DFT results

Within r2SCAN, Be on Si's site in diamond cubic Si [Fd-3m] (charge -2) is found to have a Be displacement from the ideal lattice site of 0.00 Å.
The Be_B defect in boron nitride (BN) [F4̄3m] (q = -1) was studied in r2SCAN, where its Be displacement from the ideal lattice site equals 0.00 Å.